First-principles data

Within ωB97M-V//ωB97X-D3(BJ), I⁻ production by DEA to gas-phase TeI3 with TeI2 as the neutral fragment (remark: not checked against measurements) is found to have a thermodynamic threshold (T = 0 K) of -2.52 eV.
the dissociative (e,2e) reaction of gas-phase NClBr2 leading to neutral NClBr and the Br⁺ ion was studied in ωB97M-V//ωB97X-D3(BJ) (remark: not checked against measurements), where its thermodynamic threshold (T = 0 K) equals 12.74 eV.
Within DFT-LDA, rutile TiO2 with 2 Ti replaced by Ta and 2 O by N in a supercell of 8 formula units (stress-free P1 structure, lowest-energy arrangement identified) (remark: not checked against measurements) is found to have a calculated band gap of 1.7 eV.
The Ge_Si–V_O complex in alpha-quartz SiO2 (space group #154) (charge -1, spin 1/2, about C1 symmetry, nucleus: Si with 3 O at 1.64 to 1.66 Å and 1 Ge at 2.62 Å, 2.62 Å from the atom with the most spin) was studied in r2SCAN on HSE06 geometries (remark: a lower, rearranged state exists), where its spin-up minus spin-down electron count in the atom's Voronoi cell equals 0.345 electrons.
Ru(hfac)(CO) adsorbed on Ru(0001) (hfac: hexafluoroacetylacetonate) was studied in r2SCAN+rVV10//rev-vdW-DF2 (remark: the same calculation in rev-vdW-DF2 missed its lab check), where its ΔE_form, energy zero set by solid Ru and CH4, H2O, HF and H2 gases equals 10.24 eV.
Within HSE06 hybrid DFT, Cd-substituted wurtzite ZnO (33.3% cation-site substitution) (single-domain, fully relaxed Zn32Cd16O48 supercell, one special quasi-random structure) (remark: not checked against measurements) is found to have a C11 of 181 GPa, a C12 of 111 GPa, a C13 of 99 GPa, a C33 of 177 GPa and a C44 of 34 GPa.
a 2-atom Al cluster on graphene (lowest form found, unreacted with the surface) was studied in r2SCAN+rVV10 (remark: this method missed its lab check), where its −E_form per atom of the adsorbed cluster, relative to isolated adatoms (positive = stable) equals 0.12 eV, its dissociation energy for loss of one atom as an isolated adatom equals 0.23 eV, its E_f/atom, referenced to the bulk metal equals 2.61 eV and its Eb = (E_slab + n E_atom − E_cluster/slab)/n equals 1.13 eV.
substitutional defect W_S in an unsupported 2H-MoS2 sheet one monolayer thick was studied in dielectric-dependent range-separated hybrid r2SCAN (remark: such values missed their lab check), where its E(+/2+) - E_VBM equals -0.12 eV, its E_CBM - E(+/2+) equals 2.87 eV, its CTL (+2/+1) w.r.t. vacuum equals -6.78 eV, its E(0/+) - E_VBM equals 1.28 eV, its E_CBM - E(0/+) equals 1.47 eV and its CTL (+1/0) w.r.t. vacuum equals -5.37 eV.
An O atom (bonded to 3 In and 1 Ga at 1.86 to 2.44 Å) in amorphous In-Ga-Zn oxide (In:Ga:Zn = 4:1:1) (defect-free, quenched sample 4) was studied in HSE06 on r2SCAN geometries (remark: such values missed their lab check; a learned potential made the glass), where its electric quadrupole coupling constant C_Q of the O-17 nucleus equals -3.17 MHz.
Within PBEsol ΔSCF on r2SCAN+rVV10 geometries, a surface O atom (bonded to 2 Zr, and to C of the adsorbate; 0.1 Å above the adsorbate-free surface's top heavy atom) beside intact adsorbed Mo(CO)6 on ZrO2(-111) (monoclinic, clean surface) (adsorbed at a surface density of 0.75 × 10¹⁴ per cm²) (remark: its lab check passed, but had no case like this) is found to have an O 1s binding energy (referenced to the vacuum level of the adsorbate-free surface, calibrated to one measured line) of 536.56 eV and an O 1s CLS relative to the substrate component of 1.22 eV.
the surface species SiH3N(C(CH3)(NCH3))(CH3) on mixed-terminated (Co/Si) CoSi(100) was studied in optB88-vdW//rev-vdW-DF2 (remark: the same calculation in rev-vdW-DF2 missed its lab check on binding energies; some starts fell apart, so it may be short-lived), where its harmonic free energy of adsorption at 10 Pa and 200 °C equals -1.03 eV, its harmonic free energy of adsorption at 10 Pa and 300 °C equals -0.70 eV and its harmonic free energy of adsorption at 10 Pa and 400 °C equals -0.37 eV.
An O atom (bonded to 3 Ga; 2.45 Å from the defect) at an O vacancy holding two H (charge 0; as two H on metals; the missing O was bonded to 2 Ga and 1 Zn; nearest metals Ga at 1.8 Å, Zn at 1.9 Å, Ga at 2.2 Å, Zn at 3.2 Å and Ga at 3.2 Å) in amorphous Ga-Zn oxide (Ga:Zn = 1:1) was studied in LAK on r2SCAN geometries (remark: such values missed their lab check; a learned potential made the glass), where its electric quadrupole coupling constant C_Q of the O-17 nucleus equals 6.00 MHz.